Compound, Symmetry, System, Method, Remark, Result
Ti3Ta2Ru4Cu intermetallic, "P4mm, no. 99", "(001) biaxial strain, ε = +0.8%", MACE-MPA-0 (machine-learned potential), -, "energy relative to the unstrained cell 1.480 meV/atom; mean in-plane stress, positive in tension 1.939 GPa"
barium calcium titanium oxide (BaCaTi2O6), "Fm-3m, no. 225", "under biaxial strain of +2.4% in the (001) plane, other dimensions fixed", PET-OMat-S+D3(BJ) (machine-learned potential), -, "energy relative to the unstrained cell 17.03 meV/atom; mean in-plane stress, positive in tension 8.734 GPa"
indium gallium aluminum oxide (In2GaAlO6), "P-6m2, no. 187", "(0001) biaxial strain, ε = +3.6%", MACE-MPA-0 (machine-learned potential), -, "energy relative to the unstrained cell 24.33 meV/atom; mean in-plane stress, positive in tension 8.729 GPa"
aluminum gallium arsenide (AlGaAs2), "P-4m2, no. 115", "under biaxial strain of +1.6% in the (001) plane, other dimensions fixed", DFT (PBEsol), -, "energy relative to the unstrained cell 5.441 meV/atom; mean in-plane stress, positive in tension 2.403 GPa"
rubidium potassium vanadium fluoride (Rb2KVF6), "Fm-3m, no. 225", -1.2% [111] uniaxial strain, PET-OMat-S (machine-learned potential), -, "energy relative to the unstrained cell 0.239 meV/atom; uniaxial stress, positive in tension -0.342 GPa"
tantalum silicide (Ta2Si), "I4/mcm, no. 140", "(001) biaxial strain, ε = +1%", PET-OMAD-S (machine-learned potential), -, "energy relative to the unstrained cell 2.874 meV/atom; mean in-plane stress, positive in tension 2.900 GPa"
LaNbO4, I41/a, -3% biaxial strain in the (001) plane, DFT (PBEsol), doubtful, energy relative to the unstrained cell 21.15 meV/atom
α-PbO, -, "(001) biaxial strain, ε = -0.5%", PBE+D3(BJ), -, "energy relative to the unstrained cell 0.379 meV/atom; mean in-plane stress, positive in tension -0.579 GPa"
InAl4P3As2, "R3m, no. 160", "under biaxial strain of +2.4% in the (0001) plane, other dimensions fixed", GFN1-xTB (tight binding), -, "energy relative to the unstrained cell 12.03 meV/atom; mean in-plane stress, positive in tension 3.387 GPa"
Al3NPAs, "P3m1, no. 156", "(0001) biaxial strain, ε = +2%", DFT-LDA, -, "energy relative to the unstrained cell 8.113 meV/atom; mean in-plane stress, positive in tension 3.685 GPa"
LiLaTiO4, P4/nmm, -0.75% biaxial strain in the (001) plane, PBE+D3(BJ), -, "energy relative to the unstrained cell 0.545 meV/atom; mean in-plane stress, positive in tension -0.980 GPa"
Bi4S3Te3, -, "sheet, +3% uniaxial strain in its plane, at right angles to a shortest lattice vector, other dimensions held", PET-OMAD-S (machine-learned potential), -, "energy relative to the unstrained cell 4.069 meV/atom; uniaxial stress, positive in tension 1.425 N/m"
PdAu intermetallic, "R-3m, no. 166", "(0001) biaxial strain, ε = +1.5%", EAM (force field), -, "energy relative to the unstrained cell 4.508 meV/atom; mean in-plane stress, positive in tension 2.931 GPa"
GeSi3C, "R3m, no. 160", "(0001) biaxial strain, ε = +3.6%", MACE-MPA-0 (machine-learned potential), -, "energy relative to the unstrained cell 20.36 meV/atom; mean in-plane stress, positive in tension 5.229 GPa"
Ge4OS3, "Pm, no. 6", -0.8% [010] uniaxial strain, DFT-LDA, -, "energy relative to the unstrained cell 0.320 meV/atom; uniaxial stress, positive in tension -0.712 GPa"
Ga4TeSe3, "P3m1, no. 156", "(0001) biaxial strain, ε = -2%", RPBE+D3, -, "energy relative to the unstrained cell 7.172 meV/atom; mean in-plane stress, positive in tension -2.151 GPa"
GeP, -, "atomically thin sheet, biaxial strain ε∥ = +1.5%", PET-OMAD-S (machine-learned potential), -, "energy relative to the unstrained cell 3.864 meV/atom; mean in-plane stress, positive in tension 1.334 N/m"
copper gallium selenide (CuGaSe2), "P4/mmm, no. 123", +1.5% [001] uniaxial strain, PET-MAD-S 1.6 (machine-learned potential), -, "energy relative to the unstrained cell 1.118 meV/atom; uniaxial stress, positive in tension 1.284 GPa"
BeLa3PS4, P-43m, +1% biaxial strain in the (001) plane, DFT (PBEsol), -, "energy relative to the unstrained cell 1.372 meV/atom; mean in-plane stress, positive in tension 0.918 GPa"
FePtNi6 intermetallic, "P4/mmm, no. 123", +2% [110] uniaxial strain, EAM (force field), -, "energy relative to the unstrained cell 2.220 meV/atom; uniaxial stress, positive in tension 2.998 GPa"
lithium fluoride (LiF), "Fm-3m, no. 225", +1.6% [001] uniaxial strain, PET-OMat-S (machine-learned potential), -, "energy relative to the unstrained cell 0.505 meV/atom; uniaxial stress, positive in tension 1.203 GPa"
thortveitite-type In2Si2O7, -, "(100) biaxial strain, ε = +0.75%", PET-OMAD-S (machine-learned potential), -, "energy relative to the unstrained cell 0.938 meV/atom; mean in-plane stress, positive in tension 1.644 GPa"
scandium cobalt germanide (Sc4Co7Ge6), "Im-3m, no. 229", +0.8% [111] uniaxial strain, PET-OMAD-S (machine-learned potential), -, "energy relative to the unstrained cell 0.662 meV/atom; uniaxial stress, positive in tension 1.943 GPa"
SnBi2Sb2Te7, "P3m1, no. 156", "(0001) biaxial strain, ε = +2.4%", rev-vdW-DF2, -, "energy relative to the unstrained cell 7.223 meV/atom; mean in-plane stress, positive in tension 1.414 GPa"
hexagonal WSi2, P6222, -1.5% biaxial strain in the (0001) plane, MACE-MPA-0+D3(BJ) (machine-learned potential), -, "energy relative to the unstrained cell 11.70 meV/atom; mean in-plane stress, positive in tension -9.790 GPa"
Al5P4As, I-4, +2.4% uniaxial strain along [001], PBE+D3(BJ), -, "energy relative to the unstrained cell 3.131 meV/atom; uniaxial stress, positive in tension 2.088 GPa"
Sn4SSe2Te, "Pmm2, no. 25", "(001) biaxial strain, ε = +2%", DFT (PBEsol), -, "energy relative to the unstrained cell 6.140 meV/atom; mean in-plane stress, positive in tension 1.903 GPa"
indium gallium aluminum antimonide (InGa2AlSb4), "Pmm2, no. 25", -1% [100] uniaxial strain, PET-OMAD-S (machine-learned potential), -, "energy relative to the unstrained cell 0.633 meV/atom; uniaxial stress, positive in tension -0.661 GPa"
CrSBr, -, "atomically thin sheet, in-plane uniaxial ε = +2.4%, ⊥ shortest lattice translation, other dimensions kept constant", PET-OMat-S (machine-learned potential), -, "energy relative to the unstrained cell 4.657 meV/atom; uniaxial stress, positive in tension 2.107 N/m"
barium strontium titanium oxide (BaSrTi2O6), "Cm, no. 8", "(001) biaxial strain, ε = +4.5%", rigid-ion Morse (force field), doubtful, "energy relative to the unstrained cell 32.16 meV/atom; mean in-plane stress, positive in tension 8.571 GPa"
B8N7P, "Pm, no. 6", "under uniaxial strain of +1.6% in the [010] direction, other dimensions fixed", GFN1-xTB (tight binding), -, "energy relative to the unstrained cell 3.801 meV/atom; uniaxial stress, positive in tension 11.28 GPa"
MgZn3O4, I-42m, +1.5% biaxial strain in the (100) plane, rigid-ion Morse (force field), -, "energy relative to the unstrained cell 1.111 meV/atom; mean in-plane stress, positive in tension 0.963 GPa"